First-principles data

| compound | symmetry | method | electronic permittivity |
|---|---|---|---|
| HgPdSe2 | C2/m | DFT (r2SCAN) | 13.09 |